Calculated properties

rhombohedral N2O6Zn in R-3; r2SCAN+rVV10; formation energy -0.63 eV/atom; vs experiment: N2O6Zn (Pa-3): formation enthalpy = -483.7 kJ/mol (298 K)
TlIn2Se4 in Fd-3m; r2SCAN meta-GGA; formation energy -0.55 eV/atom
Ga3OBr5 in P-1; r2SCAN+rVV10; formation energy -1.06 eV/atom
monoclinic cesium sodium gallium antimonide CsNa3Ga4Sb16 in Pm; r2SCAN+rVV10; formation energy -0.22 eV/atom
orthorhombic thallium copper selenide TlCuSe4 in P212121; r2SCAN+rVV10; formation energy -0.18 eV/atom
hexagonal Rb-Ca-Sn compound Rb2CaSn in P63/mmc; HSE06+D3; formation energy -0.26 eV/atom
TlCuCd2Sb2Se4S2 in I-42m; r2SCAN meta-GGA; formation energy -0.47 eV/atom
Rh4Cd3Pb in Im-3m; GGA-PBEsol; formation energy -0.11 eV/atom
orthorhombic ordered Ga0.2Al0.8P in Imm2; r2SCAN+rVV10; formation energy -0.68 eV/atom
Li2Ba3Zr(PO4)4 in P-1; r2SCAN meta-GGA; formation energy -2.99 eV/atom
tetragonal Ac-Mg-Cd-Al compound AcMgCdAl2 in P42/mmc; GGA-PBEsol; formation energy -0.30 eV/atom
trigonal beryllium tin telluride Be7SnTe8 in P3m1; GGA-PBEsol; formation energy -0.30 eV/atom
MgZn3O4 in Pmn21; r2SCAN meta-GGA; formation energy -1.95 eV/atom
half-Heusler CoHfSb in F-43m; r2SCAN meta-GGA; formation energy -0.69 eV/atom
CuPt-type In0.5Ga0.5P; r2SCAN meta-GGA; formation energy -0.41 eV/atom
tetragonal ordered Hf0.5Zr0.5O2 in P-4m2; r2SCAN meta-GGA; formation energy -3.77 eV/atom